3R-AgNiO2 [#166]
functional: DFT-HSE06
calculated direct band gap: 0.73 eV